DFT results

a (01-12)-oriented Ba2 Ca1 Te3 surface (P-3m1) was studied in r²SCAN+rVV10, where its ionization energy equals 4.5 eV. a (103)-oriented Ca7 O10 Sc2 surface (P-1) was studied in r²SCAN, where its ionization energy equals 4.5 eV. Within r²SCAN+rVV10, a (101)-oriented Cl5 La1 Tl2 surface (Pnma) is found to have an ionization energy of 6.5 eV. a (211)-oriented Ba3 Se1 Si3 Sn1 surface (Pnma) was studied in r²SCAN+rVV10, where its ionization energy equals 3.4 eV. a (110)-oriented Nb2 Pt3 S8 surface (Pbam) was studied in r²SCAN+rVV10, where its ionization energy equals 5.6 eV. a (01-18)-oriented Al2 As2 Ca3 Se2 surface (R-3m) was studied in r²SCAN+rVV10, where its ionization energy equals 3.9 eV. a (0001)-oriented Hf1 O3 Pb1 surface (R-3) was studied in r²SCAN, where its ionization energy equals 5.0 eV. Within r²SCAN, a (110)-oriented Ge1 O2 surface (I-42d) is found to have an ionization energy of 8.1 eV.